| compound | space group | system | functional | remark | result | measured |
|---|---|---|---|---|---|---|
| FeMnSi8 | Cmmm, no. 65 | - | LDA | doubtful: it includes the strain energy of another functional's geometry | energy of mixing from FeSi4 and MnSi4 in the I4/mmm structure 0.727 meV/atom | - |
| SrRu2S4O2 | C2 | +2% biaxial strain in the (001) plane | r2SCAN+SOC | - | density of states within about 0.2 eV of the Fermi level 0.447 states/eV per atom; energy relative to the unstrained cell 7.885 meV/atom; mean in-plane stress, positive in tension 3.318 GPa | - |
| AuRh3La2 | R-3m, no. 166 | - | HSE06 | - | volume 19.3 Å³ per atom | - |
| Ti2NbZn | Cmmm | - | PBEsol | - | density of states within about 0.4 eV of the Fermi level 1.191 states/eV per atom; highest zone-centre vibration of the computed cell 249.0 cm⁻¹ | - |
| Al3Ga2InN6 | P3m1, no. 156 | - | PET-OMAD-S (machine-learned potential) | - | energy of formation -0.90 eV per atom | - |
| FeMn2CoAl2 | I4/mmm | - | HSE06 | - | volume 13.9 Å³ per atom | - |
| NiMg2N2 | C2/m, no. 12 | -1.5% biaxial strain in the (001) plane | HSE06 | - | energy relative to the unstrained cell 4.379 meV/atom; mean in-plane stress, positive in tension -3.904 GPa | - |
| TiLiNaTeO6 | R3, no. 146 | - | r2SCAN | - | mean electronic relative permittivity 3.663; long-wavelength refractive index (mean over directions) 1.914; birefringence (extraordinary less ordinary index) -0.360 | - |
| rhombohedral LAO | R-3c, no. 167 | -3% biaxial strain in the (0001) plane | PBEsol | without LO-TO splitting | top optical phonon 815 cm⁻¹ | - |
| HfTeH2 | I4mm, no. 107 | - | r2SCAN | - | volume 14.8 Å³ per atom | - |
| Al5AsSb4 | R3m, no. 160 | - | PBEsol | - | energy of formation -0.15 eV per atom | - |
| InB3Sb2As2 | Amm2, no. 38 | - | MACE-MPA-0 (machine-learned potential) | - | shear modulus (Hill average) 22.68 GPa; Young's modulus (Hill average) 61.97 GPa; Poisson's ratio (Hill average) 0.366; Vickers hardness (empirical estimate) 3.425 GPa; longitudinal speed of sound in a polycrystal 4.321 km/s; transverse speed of sound in a polycrystal 1.985 km/s | - |
| Cd6HgS6Se | R3m | - | Stillinger-Weber (force field) | - | elastic constant C44 33.80 GPa; Poisson's ratio (Hill average) 0.247; longitudinal speed of sound in a polycrystal 4.517 km/s; transverse speed of sound in a polycrystal 2.619 km/s; elastic Debye temperature 294.9 K | - |
| CaSrNI | R3m, no. 160 | on the lattice of SrCaNBr | GLLB-SC | - | calculated band gap 4.16 eV | - |
| Mo4W5 | C2/m, no. 12 | - | HSE06 | - | energy of formation 0.00 eV per atom | - |
| Mg3Pt2Au | P4/mmm | +0.75% biaxial strain in the (110) plane | HSE06 | without LO-TO splitting | top optical phonon 313 cm⁻¹ | - |
| FeB-type HfSi | Pnma | +1.12% shear strain between [010] and [100] | r2SCAN | - | mean distance to the nearest neighbour 2.568 Å; shortest distance from Si to its first shell of neighbours 2.448 Å; longest distance from Si to its first shell of neighbours 2.878 Å | - |
| Zn3AgLa2 | Cm, no. 8 | - | PBEsol | - | density of states within about 0.2 eV of the Fermi level 0.851 states/eV per atom; shear modulus (Hill average) 18.06 GPa; Young's modulus (Hill average) 49.49 GPa; Drude plasma energy (mean over directions) 3.634 eV; resistivity times mean free path, ρλ (mean over directions) 13.83 10⁻¹⁶ Ω m²; Poisson's ratio (Hill average) 0.370 | - |
| MgRaPH | P3m1, no. 156 | +0.5% biaxial strain in the (0001) plane | r2SCAN | - | lattice constant a 4.490 Å; lattice constant c 5.277 Å; density 5.088 g/cm³; mean distance to the nearest neighbour 2.272 Å; shortest distance from Mg to its first shell of neighbours 1.905 Å; longest distance from Mg to its first shell of neighbours 1.905 Å | - |
| CuScMg | I4mm, no. 107 | - | HSE06 | - | lowest optical phonon at the zone centre (negative if imaginary) 173.5 cm⁻¹ | - |
| Ca2BaS3 | P-3m1, no. 164 | - | HSE06 | - | calculated band gap 3.07 eV | - |
| Co3Ni | Pm-3m | at 1.5 GPa | LDA | - | net moment 1.33 μB per atom | - |
| Al3As2Sb | Imm2, no. 44 | - | MACE-MPA-0+D3(BJ) (machine-learned potential) | - | shear modulus (Hill average) 31.34 GPa; Young's modulus (Hill average) 82.83 GPa; Poisson's ratio (Hill average) 0.321; Vickers hardness (empirical estimate) 4.732 GPa; longitudinal speed of sound in a polycrystal 5.461 km/s; transverse speed of sound in a polycrystal 2.802 km/s | - |
| NiPtMoTi | Pmmm, no. 47 | - | PBEsol | - | lowest optical phonon at the zone centre (negative if imaginary) 134.4 cm⁻¹; electron-phonon coupling constant λ 0.381; electrons' mean free path at 300 K 5.849 nm | - |
| Tl2Na3Br5 | C2/m, no. 12 | - | PBEsol | - | volume 30.2 Å³ per atom | - |
| Pb5Se4Te | R-3m, no. 166 | -1% biaxial strain in the (0001) plane | TASK | - | calculated smallest direct gap 1.424 eV | - |
| HgCdZn2S3Se | Pm, no. 6 | - | SevenNet-l3i5 (machine-learned potential) | - | shear modulus (Hill average) 18.45 GPa; Young's modulus (Hill average) 49.83 GPa; highest zone-centre vibration of the computed cell 280.6 cm⁻¹; energy of mixing from Cd3HgS3Se and Zn3HgS3Se in the Pm structure -4.951 meV/atom; Poisson's ratio (Hill average) 0.350; longitudinal speed of sound in a polycrystal 3.875 km/s | - |
| SnInCuS4 | I-4, no. 82 | - | PET-OMAD-S+D3(BJ) (machine-learned potential) | - | shear modulus (Hill average) 19.35 GPa; Young's modulus (Hill average) 49.62 GPa; elastic constant C11 48.52 GPa; elastic constant C12 27.43 GPa; elastic constant C13 33.52 GPa; elastic constant C33 61.61 GPa | - |
| Mg4BeS5 | I-4m2, no. 119 | - | PBEsol | - | mean electron mass 0.47 electron masses | - |
| VRbN2 | Fd-3m, no. 227 | - | rev-vdW-DF2 | - | bulk modulus 107 GPa | - |
| GaAuSeTe | Cc, no. 9 | - | AM05 | doubtful: it includes the strain energy of another functional's geometry | energy of formation -0.23 eV per atom | - |
| rutile stannic oxide | P4_2/mnm, no. 136 | +1% biaxial strain in the (100) plane | M08-SO | - | calculated band gap 6.04 eV | SnO2 (P42/mnm): band gap 3.5 eV (n-type electrode) |